DFT results

SevenNet-0 (machine-learned potential) run on Heusler AlCo2Nb, substitutional magnesium impurity at the cobalt site, 1 of 16 replaced finished: substitution energy = 1.28 eV